Simulation summary

PBEsol gives the C2 Nb1 Ta1 (100) surface in C2/m (d_slab = 11.0 Å) a work function φ of 4.07 eV.